Calculations on Hf<sub>0.25</sub>Zr<sub>0.75</sub>O<sub>2</sub> with the monoclinic P21/c structure, Ga acceptors on 6.25% of the cation sublattice, O-site vacancies (1.56%) providing charge compensation (stress-free, one quasi-random Zr23Hf7Ga2O63 cell) with r2SCAN+rVV10 yield an average dynamical charge of Ga, Born (transverse) of 3.50 e, an average dynamical charge of Zr, Born (transverse) of 5.23 e, an average dynamical charge of Hf, Born (transverse) of 5.19 e and an average dynamical charge of O, Born (transverse) of -2.60 e.

Calculations on tetragonal P42/nmc Hf<sub>0.5</sub>Zr<sub>0.5</sub>O<sub>2</sub> co-doped with Ga on 3.12% of cation sites and F on 1.56% of anion sites (stress-free, one quasi-random Zr16Hf15GaO63F cell) with r2SCAN+rVV10 yield an average dynamical charge of Ga, Born (transverse) of 3.28 e, an average dynamical charge of Hf, Born (transverse) of 5.28 e, an average dynamical charge of Zr, Born (transverse) of 5.37 e, an average dynamical charge of O, Born (transverse) of -2.65 e and an average dynamical charge of F, Born (transverse) of -1.62 e.